IrAl3 (space group Cmcm, No. 63)
functional: r²SCAN
average atomic basin volume of iridium from Bader analysis: 33.5 Å³
average atomic basin volume of aluminum from Bader analysis: 8.7 Å³

Na3RhF7 (space group Cm)
functional: HSE
theoretical minimum vertical gap between the valence and conduction bands: 2.07 eV

InVF2 (space group R-3m, No. 166)
functional: r²SCAN
⟨μ_spin(V)⟩ including induced moments: 2.98 Bohr magnetons

CaNiAs2O7 (space group P21/c, No. 14)
functional: r2SCAN+U
E_f: -1.88 eV atom⁻¹

Lu7YO12 (space group I212121, No. 24)
functional: r²SCAN
effective mass of electrons: 0.46 mₑ

C16H8Cl2N6NiO4 (space group P-1, No. 2)
functional: r2SCAN+rVV10
n(N 2p) per atom summed over filled states: 3.2
band center ε_2p − E_VBM of occupied N states: -5.92 eV
n(H 1s) per atom summed over filled states: 0.6
band center ε_1s − E_VBM of occupied H states: -7.36 eV
n(Cl 3p) per atom summed over filled states: 5.6
band center ε_3p − E_VBM of occupied Cl states: -2.09 eV

SrLaPt10 (space group Pmmm, No. 47)
functional: r²SCAN
stiffness coefficient c11: 364 GPa
stiffness coefficient c12: 132 GPa
stiffness coefficient c13: 132 GPa
stiffness coefficient c22: 262 GPa
stiffness coefficient c23: 130 GPa
stiffness coefficient c33: 265 GPa

C36H26N8 (space group P-1)
functional: r2SCAN+rVV10
n(C 2p) per atom summed over filled states: 2.7
band center ε_2p − E_VBM of occupied C states: -4.89 eV
n(H 1s) per atom summed over filled states: 0.7
band center ε_1s − E_VBM of occupied H states: -5.63 eV
n(N 2p) per atom summed over filled states: 3.5
band center ε_2p − E_VBM of occupied N states: -4.33 eV